Simulation summary

Within DFT (PBE), the (100) surface of monoclinic RuNiSi4 [C2/m] (t_film = 18.6 Å) is found to have an electron work function of 4.98 eV.